DFT results

- amorphous InGaZnO4 of low density (5.24 g/cm³), hydroxyl's O at interstitial H (charge -1; with two electrons trapped on metals): HSE06 ΔSCF on r2SCAN geometries (remark: a learned potential made the glass; some sites may ionize in a larger cell; some sites aren't minima in HSE06; most sites include a lasting rearrangement of the glass; most sites are probably less stable than at charge +1) 1σ scatter in ΔEB(O 1s) over 32 sites 0.43 eV